| formula | case | functional | remark | ΔBE(Si 2p) vs. the mean in the Si interior [eV] |
|---|---|---|---|---|
| SiO2 on Si(001) under 1.5% biaxial tension | Si atom (bonded to 4 O at 1.60 to 1.62 Å; 6.0 Å into the amorphous SiO2 from the interface) in a stack | r2SCAN ΔSCF on HSE06 geometries | atoms' shifts narrowly missed their lab check; one small model of the interface; the frozen core made Si's shifts 12% too large in test molecules; includes this model's interface dipole | 4.18 |